Simulation summary

Q: What does HSE03 give for YB (R-3m)?
A: The density of states N(E) averaged over approximately E_F ± 0.2 eV is 0.701 states/eV per atom and the ⟨v_F⟩ is 3.617 10⁵ m/s.

Q: What does PET-OMAD-S (machine-learned potential) give for Ag3Cu (P4/mmm)?
A: The bulk elastic modulus is 120 GPa.